{"compound": "tetragonal ordered Ag₃In₀.₂₅Al₀.₇₅", "space_group": "#123", "system": "neutral native Al interstitial, 32-atom cell, chemical potentials of the pure elements", "method": "DFT (PBEsol)", "energy of formation [eV]": 2.48}
{"compound": "tetragonal Cd₃SnS₄", "space_group": "#123", "system": "neutral Cd-site vacancy (site 2 of 2), 32-atom cell, chemical potentials of the pure elements", "method": "PET-OMAD-S (machine-learned potential)", "energy of formation [eV]": 1.16}
{"compound": "Ta2Pt9In", "space_group": "P4/mmm", "system": "neutral Pt vacancy (site 2 of 4), 24-atom cell, from the pure elements", "method": "DFT (PBEsol)", "energy of formation [eV]": 2.03}
{"compound": "Cd2OS", "space_group": "P3m1", "system": "neutral Cd interstitial, 36-atom cell, from the pure elements", "method": "hybrid DFT (HSE06)", "remark": "doubtful: it includes the strain energy of another functional's geometry", "energy of formation [eV]": 1.75}
{"compound": "Ti4MoAl3", "space_group": "P4/mmm", "system": "neutral Ti vacancy, 32-atom cell, from the pure elements", "method": "SOGGA", "remark": "doubtful: it includes the strain energy of another functional's geometry", "energy of formation [eV]": 2.01}
{"compound": "CrPtPd6", "space_group": "P4/mmm", "system": "neutral Pd vacancy (site 1 of 2), 32-atom cell, from the pure elements", "method": "DFT (r2SCAN)", "energy of formation [eV]": 1.33}
{"compound": "monoclinic Li₂HgHF₆", "space_group": "#12", "system": "neutral native Li interstitial, 30-atom cell, chemical potentials of the pure elements", "method": "r2SCAN+SOC", "remark": "doubtful: it includes the strain energy of another functional's geometry", "energy of formation [eV]": -4.91}
{"compound": "tetragonal Fe₃Ni₄Ga", "space_group": "#139", "system": "neutral Ni on the Ga site, 32-atom cell, chemical potentials of the pure elements", "method": "DFT (PBEsol)", "energy of formation [eV]": 0.57}
{"compound": "tetragonal YRhPtSi₂", "space_group": "#119", "system": "neutral Si on the Rh site, 25-atom cell, chemical potentials of the pure elements", "method": "DFT (PBEsol)", "energy of formation [eV]": 1.98}
{"compound": "monoclinic AuSn₃", "space_group": "#5", "system": "neutral native Au interstitial, Sn-rich environment, 32 atoms per supercell", "method": "DFT (PBEsol)", "remark": "doubtful", "energy of formation [eV]": 0.80}
{"compound": "Sr2HfPtO6", "space_group": "C2/m", "system": "neutral O vacancy (5-fold site), 30-atom cell, from the pure elements", "method": "SevenNet-0 (machine-learned potential)", "energy of formation [eV]": 3.10}
{"compound": "rhombohedral Ti₆VMoC₄", "space_group": "#160", "system": "neutral C-site vacancy (next to 1 Mo, 4 Ti and 1 V), 24-atom cell, chemical potentials of the pure elements", "method": "PET-OMat-S (machine-learned potential)", "energy of formation [eV]": 2.49}
{"compound": "trigonal LaNiO₆At", "space_group": "#149", "system": "neutral native La interstitial, 27-atom cell, chemical potentials of the pure elements", "method": "hybrid DFT (HSE06)", "remark": "doubtful: it includes the strain energy of another functional's geometry", "energy of formation [eV]": -6.32}
{"compound": "tetragonal CaLa₂Si₂", "space_group": "#127", "system": "neutral interstitial B, 30-atom cell, chemical potentials of the pure elements", "method": "DFT (r2SCAN)", "energy of formation [eV]": 1.29}
{"compound": "tetragonal Ba₄ZnAl", "space_group": "#123", "system": "neutral native Al interstitial, 24-atom cell, chemical potentials of the pure elements", "method": "DFT (r2SCAN)", "energy of formation [eV]": 0.39}
{"compound": "Cd4Zn3S6Se", "space_group": "R3m", "system": "neutral Se-on-S antisite (site 1 of 6), 42-atom cell, from the pure elements", "method": "hybrid DFT (HSE06)", "remark": "doubtful: it includes the strain energy of another functional's geometry", "energy of formation [eV]": 0.20}
{"compound": "NbMo5PtAg", "space_group": "Pmm2", "system": "neutral Mo vacancy (site 3 of 3), 32-atom cell, from the pure elements", "method": "SOGGA11", "remark": "doubtful: it includes the strain energy of another functional's geometry", "energy of formation [eV]": 1.39}
{"compound": "orthorhombic GaAlBN₃", "space_group": "#36", "system": "neutral native N interstitial, 24-atom cell, chemical potentials of the pure elements", "method": "DFT (r2SCAN)", "energy of formation [eV]": 2.62}
{"compound": "Sr2ScZrO6", "space_group": "P21/c", "system": "neutral Sr-on-Sc antisite, 40-atom cell, from the pure elements", "method": "SOGGA", "remark": "doubtful: it includes the strain energy of another functional's geometry", "energy of formation [eV]": 5.64}
{"compound": "monoclinic NbMo₃S₂Se₆", "space_group": "#8", "system": "neutral Se on the Mo site (site 1 of 3), 24-atom cell, chemical potentials of the pure elements", "method": "DFT-LDA", "remark": "doubtful: it includes the strain energy of another functional's geometry", "energy of formation [eV]": 5.07}
{"compound": "trigonal ordered W₀.₇₅Mo₀.₂₅S₁.₅Te₀.₅", "space_group": "#156", "system": "neutral Te-site vacancy (next to 3 W), 36-atom cell, chemical potentials of the pure elements", "method": "DFT (PBEsol)", "remark": "doubtful: it includes the strain energy of another functional's geometry", "energy of formation [eV]": 1.30}
{"compound": "rhombohedral Mn₃Sn₂S₂", "space_group": "#166", "system": "neutral Mn-site vacancy, 28-atom cell, chemical potentials of the pure elements", "method": "DFT (r2SCAN)", "remark": "doubtful: it includes the strain energy of another functional's geometry", "energy of formation [eV]": 0.55}
{"compound": "monoclinic Ba₂Cu₂HfS₅", "space_group": "#12", "system": "neutral Cu-site vacancy, 30-atom cell, chemical potentials of the pure elements", "method": "DFT (PBEsol)", "energy of formation [eV]": 0.99}
{"compound": "Hf2ZrN2", "space_group": "R3m", "system": "neutral Hf vacancy (site 2 of 2), 35-atom cell, from the pure elements", "method": "DFT (PBEsol)", "energy of formation [eV]": 3.42}
{"compound": "tetragonal HfTaSe", "space_group": "#129", "system": "neutral native Se interstitial, 24-atom cell, chemical potentials of the pure elements", "method": "rVV10", "energy of formation [eV]": 2.87}
{"compound": "monoclinic ScHf₅N₆", "space_group": "#12", "system": "neutral N-site vacancy (site 2 of 2), 36-atom cell, chemical potentials of the pure elements", "method": "PET-MAD-S 1.6 (machine-learned potential)", "energy of formation [eV]": 3.63}
{"compound": "monoclinic KH₃Cu₂S₂O₁₀", "space_group": "#12", "system": "neutral O-site vacancy (site 3 of 4), 36-atom cell, chemical potentials of the pure elements", "method": "r2SCAN+D3(BJ)", "energy of formation [eV]": 2.98}
{"compound": "tetragonal La₂Pd₃AuP₄", "space_group": "#115", "system": "neutral P on the Au site, 40-atom cell, chemical potentials of the pure elements", "method": "vdW-DF3-opt2", "remark": "doubtful: it includes the strain energy of another functional's geometry", "energy of formation [eV]": 1.01}
{"compound": "trigonal KNiIrCl₆", "space_group": "#149", "system": "neutral native K interstitial, 27-atom cell, chemical potentials of the pure elements", "method": "DFT (r2SCAN)", "energy of formation [eV]": -1.14}
{"compound": "Mg3Ru", "space_group": "I4/mmm", "system": "neutral Ru vacancy, 32-atom cell, Ru-rich", "method": "DFT (r2SCAN)", "energy of formation [eV]": 0.43}
{"compound": "Nb3Zn", "space_group": "Pm-3n", "system": "neutral Zn-on-Nb antisite, 32-atom cell, Nb-rich", "method": "DFT (r2SCAN)", "energy of formation [eV]": 0.10}
{"compound": "triclinic TiSn₃S₅Se₃", "space_group": "#1", "system": "neutral S-site vacancy (site 2 of 5), 24-atom cell, chemical potentials of the pure elements", "method": "r2SCAN+D3(BJ)", "energy of formation [eV]": 1.65}